Relaxed structures from a DFT study of the reaction Ni(dmap)2* → Ni(dmap)* + dmap* on Al/Ni-terminated NiAl(110) precovered with 1.2 dmap per nm²

They can include metastable forms and reference structures, such as a clean host or a free molecule. Learned potentials proposed many of the starting structures, and made any amorphous part.

A slab (Al56C10H24N2Ni56O2), relaxed in rev-vdW-DF2 with the first 56 atoms held:
150
Lattice="14.112 0 0 -4.704 11.6418 0 0 0 25" pbc="T T F"
Ni 0 0 6
Ni 7.056 0 6
Al 4.704 0.832 6
Al 11.76 0.832 6
Ni 2.352 1.663 6
Ni 9.408 1.663 6
Al 0 2.495 6
Al 7.056 2.495 6
Ni 4.704 3.326 6
Ni 11.76 3.326 6
Al 2.352 4.158 6
Al 9.408 4.158 6
Ni 0 4.989 6
Ni 7.056 4.989 6
Al -2.352 5.821 6
Al 4.704 5.821 6
Ni 2.352 6.652 6
Ni 9.408 6.652 6
Al 0 7.484 6
Al 7.056 7.484 6
Ni -2.352 8.316 6
Ni 4.704 8.316 6
Al 2.352 9.147 6
Al 9.408 9.147 6
Ni 0 9.979 6
Ni 7.056 9.979 6
Al -2.352 10.81 6
Al 4.704 10.81 6
Ni 3.528 0 8.037
Ni 10.584 0 8.037
Al 1.176 0.832 8.037
Al 8.232 0.832 8.037
Ni 5.88 1.663 8.037
Ni 12.936 1.663 8.037
Al 3.528 2.495 8.037
Al 10.584 2.495 8.037
Ni 1.176 3.326 8.037
Ni 8.232 3.326 8.037
Al -1.176 4.158 8.037
Al 5.88 4.158 8.037
Ni 3.528 4.989 8.037
Ni 10.584 4.989 8.037
Al 1.176 5.821 8.037
Al 8.232 5.821 8.037
Ni -1.176 6.652 8.037
Ni 5.88 6.652 8.037
Al 3.528 7.484 8.037
Al 10.584 7.484 8.037
Ni 1.176 8.316 8.037
Ni 8.232 8.316 8.037
Al -1.176 9.147 8.037
Al 5.88 9.147 8.037
Ni -3.528 9.979 8.037
Ni 3.528 9.979 8.037
Al 1.176 10.81 8.037
Al 8.232 10.81 8.037
Ni 0.001 0.017 10.019
Al 11.743 0.828 10.03
Ni 2.342 1.68 10.05
Ni 9.394 1.663 10.035
Ni 4.698 3.326 10.018
Al 4.689 5.817 10.04
Ni 2.329 6.651 10.045
Al 0.006 7.499 10.048
Ni -2.341 8.331 10.025
Al 2.352 9.15 10.047
Ni 0.002 9.995 10.035
Ni 7.041 0 10.05
Al 4.693 0.841 10.068
Al 0.002 2.52 10.094
Al 7.045 2.495 10.058
Ni 11.78 3.341 10.08
Al 2.345 4.165 10.079
Al 9.396 4.153 10.052
Ni 7.061 5.012 10.083
Al 11.746 5.848 10.054
Ni 9.372 6.648 10.091
Al 7.053 7.49 10.089
Ni 4.721 8.322 10.081
Al 9.422 9.157 10.063
Ni 7.046 9.963 10.102
Al -2.35 10.823 10.065
Al 4.684 10.827 10.06
Ni 0.006 5.01 10.15
Ni 12.851 1.605 11.937
Ni 3.527 0.018 11.999
Ni 10.576 0.032 11.981
Ni 5.876 1.663 11.996
Ni 1.27 3.334 12.036
Ni 8.207 3.323 11.978
Ni 3.508 5.022 11.983
Ni 10.527 5.005 11.964
Ni 5.81 6.561 11.966
Ni -1.145 6.713 11.96
Ni 8.346 8.326 11.995
Ni 1.152 8.362 11.966
Ni -3.513 10 11.999
Ni 3.477 9.997 11.991
Al 1.185 0.813 12.141
Al 5.844 4.131 12.132
Al 3.483 7.504 12.125
Al 8.261 10.847 12.137
Al 8.224 0.837 12.199
Al 3.549 2.506 12.19
Al 10.531 2.511 12.162
Al -1.287 4.269 12.188
Al 10.629 7.495 12.162
Al -1.185 9.178 12.19
Al 5.779 9.261 12.185
Al 1.154 10.833 12.201
Al 8.217 5.775 12.398
Al 1.191 5.898 12.436
O 6.649 8.18 13.381
O -0.26 3.586 13.515
N 1.186 5.848 14.729
N 8.062 5.929 14.685
H 2.469 4.154 14.828
H 5.984 5.486 14.771
H 0.303 7.769 14.85
H 2.079 7.773 14.808
H 8.858 7.869 14.788
C 6.733 8.108 14.808
C -0.212 3.738 14.928
H 7.068 4.081 14.897
H 9.405 4.307 14.851
H 3.285 5.722 14.868
H -0.9 5.773 14.899
H 10.177 5.911 14.854
H 7.688 10.037 15.116
H 5.907 10.087 15.138
H 11.753 3.762 15.242
C 6.93 5.129 15.2
C 2.403 5.173 15.229
C 9.311 5.338 15.218
C 1.201 7.249 15.21
C 7.983 7.327 15.188
H 5.823 7.586 15.163
H 12.485 2.14 15.26
H 0.651 3.147 15.288
C -0.033 5.208 15.286
C 6.784 9.496 15.438
C 12.632 3.185 15.569
H 2.401 5.151 16.335
H 6.89 5.19 16.304
H 9.292 5.348 16.324
H 1.23 7.266 16.315
H 8.062 7.306 16.294
H -0.014 5.314 16.39
H 6.795 9.417 16.537
H 12.697 3.227 16.667
